With r2SCAN meta-GGA, we obtain for YLuCl6 [R3] a theoretical band gap of 5.5 eV.
Calculations on MgBeC4 [P42/nnm] with r2SCAN meta-GGA yield a calculated density of 1.66 g/cm³, a signed distance to the hull of all other phases (positive above) of 439 meV per atom and an E_coh of 5.63 eV/atom.